r²SCAN+rVV10 predicts that C20H24Cl4N2O4Pd (P-1) has an E above hull of 141 meV atom⁻¹, a cohesive energy of 4.72 eV atom⁻¹ and a mass density of 1.83 g cm⁻³. HSE predicts that Cs3CeY2Se6 (C2/m, #12) has a calculated energy band gap of 2.71 eV. r²SCAN predicts that La2Pt4InSn (P-3m1, #164) has a shear modulus of 35.9 GPa, a modulus of elasticity of 97.0 GPa, a Poisson's coefficient ν of 0.35, a mass density of 12.1 g cm⁻³, a bulk modulus under hydrostatic loading of 105 GPa and a Ranganathan–Ostoja-Starzewski anisotropy index of 0.18. HSE predicts that Ba3ZrNb4O15 (P4bm, #100) has a calculated smallest direct gap of 3.71 eV and a calculated band gap in the presence of spin-orbit coupling of 3.70 eV.